Computed values

Sr₅MnS₆ (#12) by r²SCAN+rVV10 (remark: without LO-TO splitting) -> highest optical phonon frequency at Γ 269 cm-1
Cd4Te2SeS (I-42m) by HSE06 + spin-orbit coupling -> undoped Seebeck coefficient α at 600 K (scattering rate ∝ DOS) -973 μV/K, undoped Seebeck coefficient α at 900 K (scattering rate ∝ DOS) -660 μV/K
Sc4C3 (I-43d) by DFT-r2SCAN -> Frohlich mass (hole) 0.20 m_e, Fröhlich effective mass for electrons 0.35 m_e
AgBS₂ (#4) by DFT-r2SCAN (remark: signs depend on the cell's orientation) -> electro-optic coefficient r43 -5.48 pm/V, electro-optic coefficient r32 -5.21 pm/V, electro-optic coefficient r22 1.62 pm/V, electro-optic coefficient r12 1.42 pm/V, electro-optic coefficient r63 1.32 pm/V, electro-optic coefficient r61 0.81 pm/V
CsGa₇ (#166), conduction-band electrons by r²SCAN + spin-orbit coupling (remark: The undoped crystal's own electrons and holes change the coefficient by 10 μV/K or more up to 10²¹ per cm³ at 300 K, up to 10²¹ at 600 K and up to 10²¹ at 900 K, and the second set's often at heavier doping and lower temperature too. Those values hang on the overlap, and on giving electrons and holes the same relaxation time. r2SCAN can close a real gap. HSE06 gives these bands no gap) -> 900 K Seebeck coefficient when doped to 1e+18 carriers per cubic centimeter -49 μV/K, 900 K Seebeck coefficient when doped to 1e+19 carriers per cubic centimeter -49 μV/K, 900 K Seebeck coefficient when doped to 1e+20 carriers per cubic centimeter -49 μV/K, 900 K Seebeck coefficient when doped to 1e+21 carriers per cubic centimeter -41 μV/K
Ca₂BN₂H (#62), for T = 300 K by DFT-r2SCAN -> phonon frequency at 50% of cumulative κ_lat (grain size 100 nm) 100 cm-1, phonon frequency at 90% of cumulative κ_lat (grain size 100 nm) 215 cm-1
ordered Mg₀.₅Hg₀.₅Se (#31) by r²SCAN+rVV10 and r²SCAN -> phonon frequency ω of the mode with the highest Raman intensity 64 cm-1, % of total integrated Raman intensity in the dominant peak 44, differential Raman cross section per unit volume of the strongest line 1100 ×10⁻⁹ per cm per sr, spectrally integrated Raman efficiency (all bands) 2500 ×10⁻⁹ per cm per sr, mean optical dielectric constant 6.72
Y₂ScN₃ (#71) by DFT-r2SCAN -> volume per atom 13.6 Å³/atom
YBiO₃ (#62), for T = 600 K by DFT-r2SCAN -> third-order force as a percentage of the second-order force for classical thermal displacements 24, Γ_4ph as a percentage of Γ_total for heat-carrying phonons 13, coherence contribution to lattice thermal conductivity in percent 20
Rb2TeSe2 (Cmc21) by r²SCAN and r²SCAN+rVV10 -> max. polar LO freq. 218 cm-1
Ca₄IrO₆ (#167) by DFT-r2SCAN -> magnetic moment 0.09 μB per atom
Sc₃AsO₇ (#20) by DFT-r2SCAN (remark: signs depend on the cell's orientation) -> r63^ion -1.46 pm/V, r52^ion -0.09 pm/V, r41^ion 0.05 pm/V